Computed values

When the strontium titanate–strontium germanate heterointerface, strained to LSAT (001) is calculated with a dielectric-dependent hybrid with spin–orbit coupling, the valence band offset of the first layer with respect to the second layer is 0.110 eV, the calculated band gap of the first layer is 3.53 eV and the calculated band gap of the second layer is 2.34 eV.

When the BiGaO₃–potassium niobate heterointerface, strained to KTaO₃ (001) is calculated with a dielectric-dependent hybrid with spin–orbit coupling, the valence band offset of the first layer with respect to the second layer is 0.628 eV, the calculated band gap of the first layer is 2.97 eV and the calculated band gap of the second layer is 2.90 eV.

When the silver niobate–sodium niobate heterointerface, strained to CaHfO₃ (001) is calculated with a dielectric-dependent hybrid with spin–orbit coupling, the valence band offset of the first layer with respect to the second layer is 0.655 eV, the calculated band gap of the first layer is 2.25 eV and the calculated band gap of the second layer is 3.16 eV.

When ZnO/Mg0.3125Cd0.1875Zn0.5O on In0.3125Ga0.6875N(10−10) is calculated with HSE06 with spin–orbit coupling (remark: this method failed a lab check: barrier for holes), the valence band offset of the first layer with respect to the second layer is 0.232 eV.

When the β-In₀.₂₅Ga₁.₇₅O₃–β-Al₀.₂₅In₀.₂₅Ga₁.₅O₃ heterointerface, strained to β-Ga₂O₃ (010) is calculated with a dielectric-dependent hybrid with spin–orbit coupling (remark: this method failed a lab check: barrier for holes), the valence band offset of the first layer with respect to the second layer is -0.0465 eV.

When ZnO/Mg0.25Cd0.0625Zn0.6875O on ZnO(0001) is calculated with HSE06 with spin–orbit coupling (remark: this method failed a lab check: barrier for holes), the valence band offset of the first layer with respect to the second layer is 0.235 eV.

We ran a dielectric-dependent hybrid with spin–orbit coupling on the strontium hafnate–SrHf₀.₅Sn₀.₅O₃ heterointerface, strained to LaScO₃ (001) and found that its valence band offset of the first layer with respect to the second layer is 0.204 eV, its calculated band gap of the first layer is 6.40 eV and its calculated band gap of the second layer is 6.80 eV.

When the Cd₀.₄₃₇₅Mg₀.₅₆₂₅S₀.₅₆₂₅Te₀.₄₃₇₅–gallium antimonide heterointerface, strained to InAs (110) is calculated with HSE06 with spin–orbit coupling, the valence band offset of the first layer with respect to the second layer is -1.57 eV, the calculated band gap of the first layer is 2.09 eV and the calculated band gap of the second layer is 0.619 eV.

We ran a dielectric-dependent hybrid with spin–orbit coupling on the potassium tantalate–KTa₀.₇₅Sb₀.₂₅O₃ heterointerface, strained to YInO₃ (001) and found that its valence band offset of the first layer with respect to the second layer is 0.128 eV, its calculated band gap of the first layer is 3.73 eV and its calculated band gap of the second layer is 4.05 eV.

We ran HSE06 with spin–orbit coupling on GaN/In0.1875Al0.8125N on AlN(0001) (remark: this method failed a lab check: barrier for holes) and found that its valence band offset of the first layer with respect to the second layer is 0.0863 eV.

We ran a dielectric-dependent hybrid with spin–orbit coupling on the β-Al₀.₇₅In₀.₂₅GaO₃–β-Ga₂O₃ heterointerface, strained to β-Ga₂O₃ (−201) (remark: this method failed a lab check: barrier for holes) and found that its valence band offset of the first layer with respect to the second layer is 0.0667 eV.

We ran a dielectric-dependent hybrid with spin–orbit coupling on β-Ga2O3/β-AlGaO3 on β-AlGaO3(001) (remark: this method failed a lab check: barrier for holes) and found that its valence band offset of the first layer with respect to the second layer is 0.0990 eV.

We ran a dielectric-dependent hybrid with spin–orbit coupling on the β-In₀.₂₅Ga₁.₇₅O₃–β-Al₀.₂₅In₀.₅Ga₁.₂₅O₃ heterointerface, strained to β-In₀.₂₅Ga₁.₇₅O₃ (001) (remark: this method failed a lab check: barrier for holes) and found that its valence band offset of the first layer with respect to the second layer is -0.137 eV.

We ran a dielectric-dependent hybrid with spin–orbit coupling on the K₀.₅Na₀.₅TaO₃–Ba₀.₅Sr₀.₅TiO₃ heterointerface, strained to K₀.₅Na₀.₅TaO₃ (001) and found that its valence band offset of the first layer with respect to the second layer is -0.464 eV, its calculated band gap of the first layer is 3.95 eV and its calculated band gap of the second layer is 3.29 eV.

We ran HSE06 with spin–orbit coupling on the In₀.₁₂₅Ga₀.₈₇₅N–Al₀.₄₃₇₅Ga₀.₅₆₂₅N heterointerface, strained to GaN (10−10) (remark: this method failed a lab check: barrier for holes) and found that its valence band offset of the first layer with respect to the second layer is 0.415 eV.

We ran a dielectric-dependent hybrid with spin–orbit coupling on the PbZr₀.₇₅Sn₀.₂₅O₃–lanthanum scandate heterointerface, strained to Ba₀.₅Sr₀.₅Zr₀.₅Sn₀.₅O₃ (001) and found that its valence band offset of the first layer with respect to the second layer is 0.677 eV, its calculated band gap of the first layer is 3.54 eV and its calculated band gap of the second layer is 6.06 eV.

We ran a dielectric-dependent hybrid with spin–orbit coupling on the β-AlIn₀.₅Ga₀.₅O₃–β-In₀.₂₅Ga₁.₇₅O₃ heterointerface, strained to β-In₀.₂₅Ga₁.₇₅O₃ (010) (remark: this method failed a lab check: barrier for holes) and found that its valence band offset of the first layer with respect to the second layer is -0.0261 eV.

When the In₀.₁₂₅Al₀.₈₇₅N–Al₀.₈₇₅Ga₀.₁₂₅N heterointerface, strained to AlN (0001) is calculated with HSE06 with spin–orbit coupling (remark: this method failed a lab check: barrier for holes), the valence band offset of the first layer with respect to the second layer is 0.256 eV.

When the gallium nitride–aluminum nitride heterointerface, strained to Al₀.₇₅Ga₀.₂₅N (0001) is calculated with HSE06 with spin–orbit coupling (remark: this method failed a lab check: barrier for holes), the valence band offset of the first layer with respect to the second layer is 0.791 eV. When the interface of AlN with GaN is measured, the valence band offset is 0.8 eV (in size, film, GaN grown on AlN, MBE on SiC, UPS).

We ran a dielectric-dependent hybrid with spin–orbit coupling on the strontium stannate–PbZr₀.₇₅Ti₀.₂₅O₃ heterointerface, strained to CaZrO₃ (001) and found that its valence band offset of the first layer with respect to the second layer is -1.59 eV, its calculated band gap of the first layer is 4.44 eV and its calculated band gap of the second layer is 2.98 eV.

We ran HSE06 with spin–orbit coupling on Cd0.125Zn0.875O/Mg0.0625Zn0.9375O on GaN(0001) (remark: this method failed a lab check: barrier for holes) and found that its valence band offset of the first layer with respect to the second layer is 0.0944 eV.

We ran a dielectric-dependent hybrid with spin–orbit coupling on the silver niobate–BaZr₀.₅Ti₀.₅O₃ heterointerface, strained to PbHf₀.₇₅Ge₀.₂₅O₃ (001) and found that its valence band offset of the first layer with respect to the second layer is 0.937 eV, its calculated band gap of the first layer is 2.20 eV and its calculated band gap of the second layer is 4.10 eV.

We ran a dielectric-dependent hybrid with spin–orbit coupling on the β-Al₀.₂₅In₀.₂₅Ga₁.₅O₃–β-Al₀.₂₅Ga₁.₇₅O₃ heterointerface, strained to β-Al₀.₂₅In₀.₂₅Ga₁.₅O₃ (−201) (remark: this method failed a lab check: barrier for holes) and found that its valence band offset of the first layer with respect to the second layer is 0.0966 eV.

When the β-AlGaO₃–β-Al₀.₇₅Ga₁.₂₅O₃ heterointerface, strained to β-Al₀.₇₅Ga₁.₂₅O₃ (010) is calculated with a dielectric-dependent hybrid with spin–orbit coupling (remark: this method failed a lab check: barrier for holes), the valence band offset of the first layer with respect to the second layer is -0.0294 eV.

When the La₀.₅Bi₀.₅Sc₀.₅Y₀.₅O₃–strontium hafnate heterointerface, strained to SrHfO₃ (001) is calculated with a dielectric-dependent hybrid with spin–orbit coupling, the valence band offset of the first layer with respect to the second layer is 1.09 eV, the calculated band gap of the first layer is 3.95 eV and the calculated band gap of the second layer is 6.44 eV.

We ran HSE06 with spin–orbit coupling on In0.25Al0.3125Ga0.4375N/Al0.125Ga0.875N on Cd0.0625Zn0.9375O(0001) (remark: this method failed a lab check: barrier for holes) and found that its valence band offset of the first layer with respect to the second layer is -0.0494 eV.

When the Si₀.₉₀₆₂₅Sn₀.₀₉₃₇₅–silicon heterointerface, strained to Si₀.₉₀₆₂₅Sn₀.₀₉₃₇₅ (001) is calculated with HSE06 with spin–orbit coupling, the valence band offset of the first layer with respect to the second layer is 0.152 eV and the calculated band gap of the second layer is 0.811 eV.

When the β-Al₀.₇₅Ga₁.₂₅O₃–β-Al₀.₂₅Ga₁.₇₅O₃ heterointerface, strained to β-Al₀.₇₅Ga₁.₂₅O₃ (−201) is calculated with a dielectric-dependent hybrid with spin–orbit coupling (remark: this method failed a lab check: barrier for holes), the valence band offset of the first layer with respect to the second layer is -0.117 eV.

When BaTiO3/Ba0.5Sr0.5TiO3 on SrTiO3(001) is calculated with a dielectric-dependent hybrid with spin–orbit coupling, the valence band offset of the first layer with respect to the second layer is 0.0175 eV, the calculated band gap of the first layer is 3.20 eV and the calculated band gap of the second layer is 3.30 eV.

When the sodium tantalate–yttrium scandate heterointerface, strained to SrTiO₃ (001) is calculated with a dielectric-dependent hybrid with spin–orbit coupling, the valence band offset of the first layer with respect to the second layer is -0.290 eV, the calculated band gap of the first layer is 4.45 eV and the calculated band gap of the second layer is 6.84 eV.

When SrTiO3/LaAl0.25Ga0.75O3 on SrTiO3(001) is calculated with a dielectric-dependent hybrid with spin–orbit coupling, the valence band offset of the first layer with respect to the second layer is 0.286 eV, the calculated band gap of the first layer is 3.45 eV and the calculated band gap of the second layer is 5.95 eV.

When the β-In₀.₂₅Ga₁.₇₅O₃–β-In₀.₅Ga₁.₅O₃ heterointerface, strained to β-Al₀.₇₅In₀.₅Ga₀.₇₅O₃ (010) is calculated with a dielectric-dependent hybrid with spin–orbit coupling (remark: this method failed a lab check: barrier for holes), the valence band offset of the first layer with respect to the second layer is -0.0644 eV.